First-principles data

Q: What does LAK ΔSCF on r2SCAN geometries give for an O atom (neighbours Ga at 1.83 Å (which has 4 O), Zn at 2.00 Å (4 O), In at 2.08 Å (5 O)) in amorphous InGaZnO4 with a low mass density of 4.75 g cm⁻³ (defect-free, quenched sample 1) (remark: not checked against measurements; a learned potential made the glass)?
A: The XPS chemical shift ΔEb of the O 1s level relative to its mean in the defect-free film is -0.37 eV.